Ta2BiGe2Sb (P4mm) was studied in DFT (PBE), where its computed band gap equals 0.00 eV. a Ti2CSn MAX phase(11-20) slab (slab thickness = 4.8 Å) was studied in r2SCAN meta-GGA, where its density of states within about 0.2 eV of the Fermi level equals 0.403 states/eV per atom.